First-principles data

r2SCAN run on RaMgF4 (Cmc21) finished: formation energy = -3.97 eV/atom
r2SCAN run on Sn2Pd3Sr (P6/mmm) finished: colour CIELAB (L*) = 75, colour CIELAB (a*) = 6, colour CIELAB (b*) = 0.00, colour CIELAB (C*) = 6
r2SCAN+rVV10 run on Ba4Ir2CuZn (P-6m2) finished: states at the Fermi level = 0.72 per eV per atom
r2SCAN run on Pd4Cu3Al2 (P-3m1) finished: mean Bader basin volume (Pd) = 18.2 Å³, mean Bader basin volume (Cu) = 11.8 Å³, mean Bader basin volume (Al) = 6.2 Å³
r2SCAN run on Au8Pd4Y (I4/mmm) finished: field gradient Vzz (Y) = 4.60 ×10²¹ V/m², field gradient's asymmetry (Y) = 0.00, field gradient Vzz (Pd) = -5.45 ×10²¹ V/m², field gradient's asymmetry (Pd) = 0.53, quadrupole coupling size (Pd) = 86.9 MHz, highest NQR line (Pd) = 24.9 MHz
r2SCAN run on AlZrSc (I4mm) finished: quadrupole coupling size (Zr) = 12.2 MHz, highest NQR line (Zr) = 3.65 MHz, field gradient Vzz (Al) = -1.83 ×10²¹ V/m², field gradient's asymmetry (Al) = 0.00, quadrupole coupling size (Al) = 6.48 MHz, highest NQR line (Al) = 1.94 MHz
r2SCAN run on CaB4O6F2 (P-1) finished: bulk over shear modulus = 1.85, longitudinal sound speed = 6.08 km/s, transverse sound speed = 3.41 km/s, mean sound speed = 3.79 km/s, Debye temperature = 497 K, minimum lattice thermal conductivity = 1.4 W/(m K)
r2SCAN+U+rVV10 run on VCoBr6 (C2/m) finished: energy above hull = 72 meV/atom, density = 4.43 g/cm³
r2SCAN run on Rh2YbGdB2N2 (P4mm) finished: volume = 12.8 Å³/atom
r2SCAN+rVV10 run on MoNb2Te6 (C2/m) finished: quadrupole coupling size (Mo) = 5.00 MHz, highest NQR line (Mo) = 1.43 MHz
r2SCAN run on PtRu5 (P-62m) finished: mean Bader basin volume (Ru) = 13.4 Å³, mean Bader basin volume (Pt) = 15.7 Å³
r2SCAN+rVV10 run on C15H15NO3S (P-1) finished: mean Bader basin volume (C) = 10.5 Å³, mean Bader basin volume (H) = 6.3 Å³, mean Bader basin volume (O) = 17.5 Å³, mean Bader basin volume (N) = 13.3 Å³, mean Bader basin volume (S) = 5.7 Å³